First-principles data

Compound & Symmetry & Method & Result \\
\hline
Sc$_{3}$CoNi$_{8}$ & R3m, No. 160 & r2SCAN & orbital-resolved DOS at E$_{F}$ for Sc 3d (eV⁻¹ per Sc atom) 0.41; orbital-resolved DOS at E$_{F}$ for Co 3d (eV⁻¹ per Co atom) 0.57; orbital-resolved DOS at E$_{F}$ for Ni 3d (eV⁻¹ per Ni atom) 0.68 \\
V2Mn3Si & Cmmm & r2SCAN & orbital-resolved DOS at E$_{F}$ for V 3d (eV⁻¹ per V atom) 0.29; orbital-resolved DOS at E$_{F}$ for Mn 3d (eV⁻¹ per Mn atom) 0.29; orbital-resolved DOS at E$_{F}$ for Si 3p (eV⁻¹ per Si atom) 0.17 \\
LaMn3Ge2 & P63/mmc & r2SCAN & orbital-resolved DOS at E$_{F}$ for La 5d (eV⁻¹ per La atom) 0.62; orbital-resolved DOS at E$_{F}$ for La 4f (eV⁻¹ per La atom) 0.11; orbital-resolved DOS at E$_{F}$ for Mn 3d (eV⁻¹ per Mn atom) 0.74; orbital-resolved DOS at E$_{F}$ for Ge 4s (eV⁻¹ per Ge atom) 0.009; orbital-resolved DOS at E$_{F}$ for Ge 4p (eV⁻¹ per Ge atom) 0.21 \\
LaRu$_{2}$CP & Cmcm, No. 63 & r2SCAN & orbital-resolved DOS at E$_{F}$ for La 5d (eV⁻¹ per La atom) 0.24; orbital-resolved DOS at E$_{F}$ for La 4f (eV⁻¹ per La atom) 0.044; orbital-resolved DOS at E$_{F}$ for Ru 4d (eV⁻¹ per Ru atom) 0.50; orbital-resolved DOS at E$_{F}$ for C 2p (eV⁻¹ per C atom) 0.11; orbital-resolved DOS at E$_{F}$ for P 3p (eV⁻¹ per P atom) 0.11 \\